| Formula | Space group | Case | Method | Remark | Result |
|---|---|---|---|---|---|
| B6P | R-3m | at 3 GPa | AM05 | - | volume per atom 8.5 A^3/atom |
| ReSnS2Te2 | P-6m2 | - | LDA | - | total magnetic moment per atom 0.00 μ_B/atom |
| Ge$_2$Si$_3$ | C2/m | -2.4% (001) biaxial strain | GFN1-xTB (tight binding) | - | strain energy E$_s$ 11.06 meV atom⁻¹; average of the two in-plane principal stresses (tension taken as positive) -3.272 GPa |
| MgHgI4 | P-4m2 | - | PBE+D3(BJ) | - | average electron effective mass 0.33 m_0 |
| Sr$_2$HfZrO$_6$ | C2/m | - | optB88-vdW | - | volume per atom 14.0 A^3/atom |
| PtCo$_2$Al$_6$ | Immm | - | PET-OMat-S (machine-learned potential) | without LO-TO splitting | highest-frequency Γ mode without LO–TO splitting 333 cm⁻¹ |
| MgZnO$_2$ | P$\bar{4}$m2 | - | PBE | - | volume per atom 12.4 A^3/atom |
| Re$_3$V$_3$Pt$_2$ | P$\bar{6}$m2 | - | PET-OMat-S (machine-learned potential) | - | volume per atom 14.6 A^3/atom |
| TlInBi$_2$ | P4/mmm | - | PBE | - | volume per atom 31.4 A^3/atom |
| Sb$_2$STe$_2$ | - | 2D sheet, in-plane ε$_{xx}$ = ε$_{yy}$ = +2.4% | r2SCAN | - | average electron effective mass 0.17 m_0 |
| In$_3$PAsSb | Imm2 | - | PBE | - | calculated density 5.160 g/cm3; average nearest-neighbor distance ⟨d$_{NN}$⟩ 2.682 Å; cell length a 4.431 Å; lattice parameter b 4.431 Å; c 18.75 Å; average of the 4 shortest interatomic distances from the In site 2.714 Å |
| BC$_2$N | Pmm2 | ε_[010] = +1.5%, uniaxial | PBE | - | distance from carbon to the furthest atom in its first coordination sphere 1.603 Å; average transverse strain -0.112 % |
| Ga$_6$Se$_5$S | Cm | - | PBE+D3(BJ) | - | direction-averaged hole mass m$_h$ (harmonic mean) 0.249 m_0 |
| Ba$_3$ZrTi$_2$O$_9$ | Amm2 | ε_[100] = -2%, uniaxial | PET-MAD-S 1.6 (machine-learned potential) | - | volume per atom 13.5 A^3/atom |
| BiP$_3$Se$_2$Te$_4$ | Imm2 | 2 GPa | vdW-DF-C09 | - | D(E) averaged from about 0.2 eV below to about 0.2 eV above E$_F$ 0.533 states/eV per atom |
| WMoO$_6$ | - | 2D sheet, ΔL/L$_0$ = +2% along the in-plane direction orthogonal to a shortest lattice vector, other dimensions clamped | HSE06@PBE | - | calculated band gap 3.27 eV |